When CrSi4P4 (space group P1) is calculated with DFT-PBEsol, the unit-cell edge length a is 4.931 Å, the unit-cell parameter b is 5.614 Å and the lattice constant c is 6.157 Å.

When Cs2H2SSe (space group P1) is calculated with hybrid DFT (HSE06), the unit-cell edge length a is 4.981 Å, the unit-cell parameter b is 5.535 Å and the lattice constant c is 7.455 Å.

When Na substituting for Si in Ti3C2Si (space group P63/mmc) (1 in 8) is calculated with DFT (r2SCAN), the unit-cell edge length a is 3.079 Å, the lattice constant c is 17.80 Å, the doped-site bond distance d_avg, averaged over the 6 nearest neighbours is 2.818 Å and the relative variation of the volume per atom is 1.450 %.

When Mg5AgZn2 (space group Fmmm) is calculated with DFT (r2SCAN), the unit-cell edge length a is 9.923 Å, the unit-cell parameter b is 9.973 Å and the lattice constant c is 12.54 Å.